Calculated properties

- β-Si3N4(0001) with 6.0 NH2 and 6.0 NH per nm², band of the antisymmetric N-H stretch of weakly hydrogen-bonded NH2 bonded to Si (3 modes per cell) at the reacting site after the step N-H* + SiMe3(NMe2) → N-SiMe2(NMe2)* + CH4, 1.5 nm² cell: r²SCAN+rVV10 (remark: such values missed their lab check in r2SCAN+rVV10; the product may have lower forms) harmonic wavenumber of the band's lowest mode 3590 cm-1, harmonic wavenumber of the band's highest mode 3616 cm-1, harmonic wavenumber (as seen by a field normal to the surface) 3609 cm-1, harmonic wavenumber (as seen by a field parallel to the surface) 3604 cm-1
- cubic In2O3, indium-site lithium, on the In site with 6 O neighbours at a mean 2.19 Å, net spin 1 μB at charge +1 and 0 μB at charge 0: r2SCAN meta-GGA (remark: the same atoms are lower as another defect; such values missed their lab check) effective phonon energy (charge +1, along the +1/0 configuration coordinate) 30 meV, relaxation energy (charge 0, from the geometry of charge +1) 1.28 eV, Huang Rhys factor (charge 0, from the geometry of charge +1) 37, effective phonon energy (charge 0, along the +1/0 configuration coordinate) 31 meV